First-principles data

| Crystal | Symmetry | System | Theory | Remark | Result |
|---|---|---|---|---|---|
| ZrAgZn intermetallic | P-62m | - | r²SCAN | - | volume 18.3 Å³/atom |
| Pb4CdS4Te | I4/m | uniaxially strained by -0.5% along [100] | PBEsol | - | energy relative to the unstrained cell 0.175 meV/atom; uniaxial stress, positive in tension -0.386 GPa |
| CrAsSiO | Pmmn | AFM ↑↓↑↓ | LDA | - | largest spin moment on one atom 2.778 μB; energy relative to the parallel start -133.5 meV per Cr atom |
| uranium nickel silicide UNi2Si2 | P4/nmm | - | PBEsol+SOC | not the ground state; doubtful | density of states within about 0.2 eV of the Fermi level 1.602 states/eV per atom; largest spin moment on one atom 1.091 μB; largest orbital moment on one atom, in size 1.762 μB |
| ScAuSn intermetallic | P-62m | - | AM05 | doubtful: it includes the strain energy of another functional's geometry | formation energy -0.65 eV/atom |
| ordered In0.5Al0.5P0.5As0.5 | Pmm2 | uniaxially strained by +1.5% along [001] | PBEsol | doubtful | mean electronic relative permittivity 10.75; long-wavelength refractive index (mean over directions) 3.278 |
| gadolinium copper oxide Gd2CuO4 | I4/mmm | - | PBEsol+SOC | - | net magnetic moment 1.98 μB/atom |
| Ta5Mn3 intermetallic | P4/mmm | - | PET-OMat-S (machine-learned potential) | - | formation energy -0.21 eV/atom |
| NbAu4 intermetallic | I4/m | - | PBEsol | - | calculated band gap 0.00 eV |
| C16H6F4N2O2 | P21/c | under 4 GPa pressure | rVV10 | doubtful: two programs disagree under rVV10 | mean electron effective mass 3.96 m_e |
| iron indium germanide Fe6InGe | P4/mmm | fixed Fe6AlGe cell | r²SCAN | - | net magnetic moment 1.83 μB/atom |
| C10H5ClO3 | P-1 | - | rVV10 | - | formation energy -0.32 eV/atom |
| GaB4AsSb4 | Cm | under biaxial strain of -2.4% in the (001) plane | r²SCAN | - | lattice constant a 12.17 Å; lattice constant b 3.669 Å; lattice constant c 9.302 Å; density 6.113 g/cm³; mean distance to the nearest neighbour 2.221 Å; shortest distance from As to its first shell of neighbours 2.082 Å |
| TiCu2Zn intermetallic | P4/mmm | - | HSE06 | - | formation energy -0.05 eV/atom |
| LiNbIrIn intermetallic | F-43m | - | MVS | - | hole mass (harmonic mean over directions) 0.265 m_e |
| Nb2Cu3Ti intermetallic | P63/mmc | - | vdW-DF2 | - | density of states within about 0.4 eV of the Fermi level 0.836 states/eV per atom |